DFT results

| Crystal | Space group | System | Functional | Result |
|---|---|---|---|---|
| ZnInAsSe | R3m, No. 160 | - | MPB, on r2SCAN with the gap of HSE06 | shortest anomalous-dispersion wavelength λ_min of a waveguide 1537 nm |
| Ga2VO4 | P4122 | - | r2SCAN+U | modulus of elasticity in shear 83 GPa; Young's modulus 220 GPa |
| Ag2InAlSe4 | I-4, No. 82 | - | strained cells' levels (r2SCAN, without spin-orbit coupling) | conduction-band deformation potential 4.4 eV |
| Zn2BeO3 | Cmc21 | (010) surface | r2SCAN meta-GGA | surface energy 1.21 J m-2 |
| wurtzite-stannite Cu2CdSiSe4 | - | - | phonons at Γ and the response to a field (r2SCAN+rVV10) | ε_s (AMSET input) 10.5; effective polar optical phonon energy ħω_po 22 meV |
| CaNi2(O2)(PO4)2 | C2/m, No. 12 | - | r2SCAN+U | formation energy from the elements -2.02 eV/atom |
| YAsS | Pnma | - | r2SCAN+rVV10 | magnetic moment per atom 0.00 μB per atom |
| MoGe2 | Pnma | - | r2SCAN meta-GGA | upshift of the highest-wavenumber Raman line at 1% compressive linear strain 15.2 1/cm |